| Compound | Symmetry | System | Method | ⁶⁷Zn quadrupolar coupling constant C_Q [MHz] | N↑ − N↓ in the atom's Voronoi cell [electrons] |
|---|---|---|---|---|---|
| IGZO (InGaZnO₄) | P2/m | defect pair of a Zn-on-Ga antisite and W at the In position (ZnGa–WIn), Ga and Zn ordered in rows, charge +1, spin 1/2, on the In site with 6 O at a mean 2.19 Å, about C1 symmetry, nucleus: Zn with 4 O at 1.96 to 2.04 Å, 3.61 Å from the atom with the most spin | PBEsol on HSE06 geometries | 8.09 | 0.002 |
| zinc(II) oxide (ZnO) | - | defect pair of Na at the Zn position and Cu at the Zn position (NaZn–CuZn), charge -1, spin 1/2, about Cs symmetry, nucleus: Zn with 4 O at 1.92 to 1.98 Å, 3.2 Å from the atom with the most spin, mean of 2 alike | PBEsol on HSE06 geometries | -8.81 | 0.004 |